We ran r²SCAN+rVV10 on antipolar orthorhombic (Pbca) ZrO2 with Ba on 3.12% of the cation sites and compensating vacancies on 1.56% of the O sites (clamped to the polar phase's (111) plane at +3% biaxial strain, in its own lowest orientation, one quasi-random Zr31BaO63 cell) and found that its effective coordination of Ba atoms is 7.6, its average bond length l_av of Ba is 2.653 Å, its effective coordination of Zr atoms is 6.5, its average bond length l_av of Zr is 2.160 Å, its effective coordination of O atoms is 3.3 and its average bond length l_av of O is 2.160 Å.